compound	case	method	remark	result
amorphous phase of In-Ga-Zn-O with 1:3:2 cation stoichiometry	Ga atom (neighbours O at 1.83, 1.85, 1.95 and 1.96 Å; nearest metal Zn at 2.91 Å; 7.13 Å from the defect) at an O vacancy holding one H (charge 0; as H on metal; the missing O was bonded to 2 Ga and 1 Zn; nearest metals Ga at 1.9 Å, Zn at 1.9 Å, Ga at 2.5 Å, Ga at 3.2 Å and In at 3.4 Å)	HSE06 on r²SCAN geometries	a learned potential made the glass; this form is never the stable one in HSE06	spin-up minus spin-down s-electron count in the atomic PAW sphere 0.002 electrons; atomic p spin population (PAW sphere) 0.002 electrons; atomic d spin population ρd within the PAW radius 0.000 electrons
clean Si(001)-(2×1) with one subsurface Sn atom just below the reaction site	reaction SiH2Cl2(g) → SiHCl2* + H* (dissociative adsorption) at the two atoms of one dimer (bare Si and bare Si), 2.36 nm² surface cell	r²SCAN+rVV10	this method missed its lab check on barriers	activation energy with respect to the adsorbed reactant 0.16 eV; ETS relative to separated reactants -0.23 eV; Ea,rev 2.12 eV; overall energy barrier (largest rise from any state to a later one) 0.16 eV